Substitutional germanium on the indium site (next to 1 P and 3 Sb) in In2Al3P3Sb2 [No. 160] (1 out of 8) was studied in HSE06, where its calculated widest gap near the Fermi level equals 0.411 eV and its calculated gap between filled and empty levels equals 0.000 eV.
Bi substituting for Lu in M-type LuTaO4 [C2/c] (1 in 4) was studied in AM05, where its calculated widest gap near the Fermi level equals 3.509 eV and its calculated gap between filled and empty levels equals 3.509 eV.